According to r2SCAN ΔSCF on r2SCAN+rVV10 geometries, a surface Al atom (bonded to 5 O, and to O of the adsorbate; 2.0 Å below the adsorbate-free surface's top heavy atom) beside intact adsorbed MeCHO on amorphous Al2O3 bearing 7.2 OH groups per square nanometer (adsorbed at an areal density of 0.90/nm²) (remark: one small patch, and a learned potential made the glass; the surface is metastable, as it has a lower form; at best metastable, as a reacted form is lower) has an Al 2p3/2 CLS relative to the substrate component of 0.68 eV, an initial-state contribution to the substrate-referenced aluminum 2p3/2 binding-energy shift of 0.56 eV and a ΔBE_final(Al 2p3/2) vs. substrate peak of 0.12 eV.